Calculated properties

one-shot HSE06 on r2SCAN+rVV10 orbitals and geometries gives a free-standing (011) slab of monoclinic (P21/c) ZrO2 with 8 cation layers (1 × (O → NH) per face per cell, cell area 38 Å²) (remark: not checked against measurements; sensitive to the arrangement of H) an IE shift vs. bare film (from bulk Ev, avg. of both faces) of 0.04 eV.

one-shot HSE06 on r2SCAN+rVV10 orbitals and geometries gives an unsupported (111) nanosheet comprising 5 cationic layers of orthorhombic Pca21-HfO2 (polar axis: c, adsorbed H2O: 4 per face, cell area: 45 Å²) (remark: not checked against measurements; some molecules are loosely bound and turn easily; sensitive to the arrangement of H) an IE shift vs. bare film (from bulk Ev, avg. of both faces) of -1.53 eV.